| Crystal | Space group | Method | Result |
|---|---|---|---|
| CaCdF2H2O2 | Pm, #6 | DFT-PBEsol | mean electron mass 0.48 electron masses |
| Ir2NbV5 | P-4m2, #115 | DFT-PBEsol | energy of formation -0.45 eV per atom |